We ran r2SCAN on an In atom (bonded to 5 O; to 6 O without the defect; 1.91 Å from the defect) at an O vacancy with one H 3.1 Å away (charge -1; as H on metal; the missing O was bonded to 4 In; the metals nearest to the vacant site are In at 1.7 Å, In at 1.9 Å, In at 2.2 Å, In at 3.1 Å and In at 3.7 Å) in a-In–Ga–Zn–O with cation ratio In:Ga:Zn = 10:1:1 (remark: not checked against measurements; a learned potential made the glass; it may ionize in a larger cell; metals trap two of the electrons, and in HSE06 such forms are almost never as stable as charge +1; without the cell's charged background, about 0.2 eV higher per unit of positive charge; with the core hole its sign may differ) and found that its initial-state ΔBE(In 1s) vs. the In mean in the defect-free film is 0.19 eV and its defect-induced initial-state shift in the In 1s binding energy of the same atom is 0.20 eV. When B bound to the Al vacancy in ScAl in Pm-3m (B coordinated by 8 Sc and 6 Al) is calculated with r²SCAN+rVV10 on rescaled r²SCAN geometries (remark: not checked against measurements), the binding energy E_b between the vacancy and the B interstitial (zero-point vibrations omitted, positive if binding is favourable) is 0.77 eV and the energy released when the vacancy captures an interstitial B atom (positive if exothermic, with r²SCAN zero-point correction) is 0.84 eV. We ran DD-PBE0 on HSE06 geometries on a F–F defect pair (F_O–F_i) in m-zirconium oxide (charge -1, spin 1/2, on the O site with 3 Zr at a mean 2.09 Å, about C1 symmetry, nucleus: Zr with 7 O at 2.05 to 2.21 Å, 4.08 Å from the atom with the most spin) (remark: hardly checked against measurements for such a metal; the orbital term is left out, and may be large; the isotropic part lacks core polarization) and found that its ⁹¹Zr dipolar hyperfine term T (A∥ = a_iso + 2T) is 0.58 MHz. When a Cd–Be defect pair (Cd_Ga–Be_i) in wurtzite gallium(III) nitride (charge state +1) is calculated with r2SCAN, the Bader atomic charge at a single N site (distance to defect centre: 0.4 Å) is -1.84 e, the avg. Bader charge (2 Ga sites, 2.0 Å from defect center) is 1.59 e, the Bader atomic charge at a single Ga site (distance to defect centre: 2.2 Å) is 1.61 e, the avg. Bader charge (2 N sites, 3.0 Å from defect center) is -1.84 e, the Bader atomic charge at a single N site (distance to defect centre: 3.2 Å) is -1.58 e and the Bader atomic charge at a single N site (distance to defect centre: 3.3 Å) is -1.61 e. When a Si–vacancy defect pair (SiHf–VHf) in hafnon (hafnium orthosilicate) (charge -1, spin 1/2, about C1 symmetry, nucleus: Hf with 8 O at 2.08 to 2.30 Å, 4.24 Å from the atom with the most spin) is calculated with HSE06, the N↑ − N↓ in the atom's Voronoi cell is 0.000 electrons. We ran r2SCAN on F on N's site in a stack of amorphous HfO2 and amorphous SiO2 between TiN(001) electrodes with 1.7 more O per nm² (in the electrode's outer plane at interface 1 (with the amorphous HfO2), at a site bonded to 5 Ti, 8.6×10¹³ per cm²) (remark: one site in one model; only its sign was checked against measurements) and found that its electron Schottky barrier shift (positive if the effective work function rises) is -0.09 eV. When gaseous W(PH3) (name: (phosphine)tungsten) is calculated with G0W0@ωB97X-D3(BJ)//ωB97X-D3(BJ) (remark: not checked against measurements; a ground state's spin is unsure), the electron binding energy of occupied level 7, numbered downward from the highest with degenerate levels taken together is 14.9 eV and the electron binding energy of occupied level 8, numbered downward from the highest with degenerate levels taken together is 22.1 eV. We ran r²SCAN+rVV10 with HSE06 band edges on Sb on Se's site in rock-salt PbSe in Fm-3m (in the growth that favours it most, with chemical potentials relative to the elements of 0 eV for Sb and -1.26 eV for Se) (remark: not checked against measurements) and found that its defect formation energy at the valence band maximum (q = +1) is 1.35 eV, its defect formation energy at the valence band maximum (q = -1) is 0.81 eV and its defect formation energy E^f for a mid-gap Fermi level is 0.45 eV. When the reaction Ba* + TMEDA(g) → Ba(TMEDA)* (TMEDA = tetramethylethylenediamine) at a top Ba atom (originally bonded to 7 F) on BaF2 (111) surface (periodic surface cell, 1.48 nm² in area) is calculated with ωB97M-V//r²SCAN+rVV10 (remark: not checked against measurements), the energy change on ligand uptake is -0.97 eV. When F on O's site in amorphous In-Ga-Zn oxide (In:Ga:Zn = 1:3:6) (mean over sites) is calculated with HISS (remark: a learned potential made the glass; not checked against measurements; a lower hop is often missed; one hop doesn't show how mobile it is), the smallest single-hop migration energy barrier for F at charge +1 is 1.44 eV. We ran r2SCAN on an added nitrogen atom in amorphous Ta75Si25 (averaged over supercells, no ZPE correction) (remark: not checked against measurements; the glass itself settled at a site, which makes this unsure; a most stable site has a host atom moved to another place, and a lower one may have been missed; a learned potential made the glass) and found that its solution energy E_s per dissolved atom at the energetically preferred site, from N2 gas is -3.04 eV. We ran RPBE on rescaled r²SCAN geometries on a freestanding (101) thin film (t = 0.33 nm) of diplatinum silicide in I4/mmm (3-atomic-layer slab, both surfaces Pt-terminated, unrelaxed spacing of 0.82 Å to the subsurface Si layer, T = 300 K, transport along [1-1-1]) (remark: not checked against measurements) and found that its G_ball/W (ΔE_F = -0.2 eV) is 4.46 G₀/nm, its G_ball/W (ΔE_F = -0.1 eV) is 4.35 G₀/nm, its G_ball/W (ΔE_F = +0.1 eV) is 3.15 G₀/nm and its G_ball/W (ΔE_F = +0.2 eV) is 2.57 G₀/nm. We ran RPBE//rev-vdW-DF2 on the loss of one H atom from adsorbed CH3C(O)O to the Rh(100) surface, leaving CH2C(O)O* and H* (remark: not checked against measurements) and found that its surface reaction energy ΔE, each adsorbate in its own cell is 0.53 eV. We ran optB88-vdW//rev-vdW-DF2 on the surface reaction COOH_ads → CO2_ads + H_ads on Ti5Si3(0001), Si/Ti termination (remark: the same calculation in rev-vdW-DF2 missed its lab check; the program warned about an electronic state) and found that its barrier height from the adsorbed reactant to the transition state is 0.79 eV. When an F atom (in ClF; bonded to Cl) of reacted ClF3 (split into ClF2 (on O and Zn) and F (on Zn)) on fluorinated wurtzite ZnO(10-10) with 11.9 F per nm² (coverage = 0.75/nm2) is calculated with PBEsol ΔSCF on r²SCAN+rVV10 geometries (remark: not checked against measurements; the surface is metastable, as it has a lower form; other products may be lower; less sure, as electrons probably drifted into a level that the hole pulls down), the E_B(F 1s) minus mean E_B of the 3 F bonded to Cl in gaseous ClF3 is -0.69 eV. We ran ωB97M-V//r²SCAN+rVV10 on the reaction O-SiH2I* + H2O + H2O → O-SiH2(OH)* + HI + H2O (co-reactant's ligand exchange; following O-H* + SiH2I2 → O-SiH2I* + HI; the grafted Si is bonded to one O of the surface) on α-cristobalite SiO2(101) with 4.9 single silanols per nm² (1.63 nm² cell) (remark: r2SCAN+rVV10 missed its lab check on barriers; a higher saddle may lie on the way) and found that its energy barrier from a local minimum to a saddle point, largest along the path is 0.69 eV. We ran B2GP-PLYP-D3(BJ)//ωB97X-D3(BJ) on the gas-phase dissociation SbCl2(OSiMe3) → SbCl2 + OSiMe3 (remark: not checked against measurements) and found that its BDE(0 K) is 3.98 eV. When an O atom (bonded to 2 Ga and 2 Zn; to 2 Ga and 1 Zn without the defect; 2.80 Å from the defect) at an O vacancy with one H 3.6 Å away (charge -1; as H on metal; the missing O was bonded to 1 Ga and 3 Zn; the metals nearest to the vacant site are Zn at 1.2 Å, Ga at 1.6 Å, Zn at 2.4 Å, Ga at 3.0 Å and Ga at 3.5 Å) in amorphous In-Ga-Zn oxide (In:Ga:Zn = 1:3:2) is calculated with HSE06 on r²SCAN geometries (remark: such values missed their lab check; a learned potential made the glass; metals trap two of the electrons, and in HSE06 such forms are almost never as stable as charge +1), the NQCC C_Q for ¹⁷O is -3.08 MHz. When a Sb–Sn defect pair (SbSi–SnGe) in zinc-blende Si0.5Ge0.5 (chemically ordered alloy, defect charge +1) is calculated with r2SCAN (remark: such values missed their lab check; one k-point can split like atoms by about 0.3 eV), the initial-state Si 2p core-level binding-energy shift relative to the perfect crystal, averaged over 3 atoms 3.2 Å from the defect center is 0.14 eV, the initial-state Ge 2p core-level binding-energy shift relative to the perfect crystal, averaged over 3 atoms 3.3 Å from the defect center is 0.55 eV, the initial-state Ge 2p core-level binding energy shift relative to the pristine crystal for an atom 4.1 Å from the defect center is 0.24 eV, the initial-state Si 2p core-level binding-energy shift relative to the perfect crystal, averaged over 5 atoms 4.2 Å from the defect center is 0.30 eV, the initial-state Ge 2p core-level binding-energy shift relative to the perfect crystal, averaged over 3 atoms 5.0 Å from the defect center is 0.18 eV and the initial-state Si 2p core-level binding-energy shift relative to the perfect crystal, averaged over 3 atoms 5.1 Å from the defect center is 0.26 eV. When *MoO2F2 → *MoO2F + *F on Mo(110) predosed with zinc to 14.3 atoms nm⁻² (slab area 1.12 × 10⁻¹⁴ cm² per cell) is calculated with harmonic transition-state theory on rev-vdW-DF2 (remark: this method missed its lab check on clean surfaces' barriers; may be too fast, as any rise to the separated fragments isn't counted), the lg(k_fwd/s⁻¹) at 200 °C is 7.7, the lg(k_fwd/s⁻¹) at 300 °C is 8.8, the lg(k_fwd/s⁻¹) at 400 °C is 9.5 and the log10 of the reactive sticking coefficient at 300 °C is -0.1. When the aqueous-phase oxidation of SiF3-SiH3 (a model cluster for silicon) by ClO⁻ at the Si-Si bond (3 additional explicit waters, etchant concentration 1 mol L⁻¹, via a stepwise oxidation mechanism, not the lowest route located) is calculated with PBE0-D3(BJ)/SMD//B3LYP-D4 (remark: this method missed its lab check; rough, as a constrained structure stands in for a saddle; only the oxidant's O transfer was searched, and its Cl transfer may be much faster), the activation free energy at 25 °C (largest rise from the reactants or any earlier minimum) is 59.5 kJ/mol. We ran HSE06 at r²SCAN's lattice on an Al–vacancy defect pair (AlY–VO) in cubic yttrium(III) oxide in Ia-3 (charge +2, C1 symmetry, local vibrational mode: the 2nd highest of 3, mostly of atoms other than the defect's Al) (remark: its lab check passed, but had no case like this; the structure may be metastable in r2SCAN; may lie within the host's longitudinal optical band) and found that its vibrational frequency in the harmonic approximation is 658 1/cm. We ran r2SCAN on an In atom (bonded to 6 O and 1 H; to 6 O without the defect; 2.35 Å from the defect) at interstitial H (charge -1; as H on metal; nearest metals Ga at 1.7 Å, In at 1.9 Å, In at 2.3 Å, Zn at 3.2 Å and Ga at 3.5 Å) in a-In–Ga–Zn–O with cation ratio In:Ga:Zn = 3:1:2 (remark: not checked against measurements; a learned potential made the glass; usually not the lowest form at this charge; without the cell's charged background, about 0.2 eV higher per unit of positive charge; with the core hole its sign may differ) and found that its initial-state ΔBE(In 1s) vs. the In mean in the defect-free film is 0.11 eV and its defect-induced initial-state shift in the In 1s binding energy of the same atom is 0.35 eV. When a Ti substitutional (TiAg) in elemental silver in Fm-3m is calculated with optB86b-vdW on r²SCAN geometries (remark: not checked against measurements), the solution energy of Ti relative to bulk Ti is 0.44 eV.